First-principles data

Q: What does r²SCAN give for LiMn2Cr2O8 (Imm2)?
A: The site magnetic moment (max.) is 2.53 μ_B, the net magnetization is 0.00 T and the E(lowest non-FM order) − E(FM) is -6 meV per magnetic atom.

Task: estimate the r²SCAN result for Ce2Sn3As5 (R-3m).
Answer: volume 25.7 A^3/atom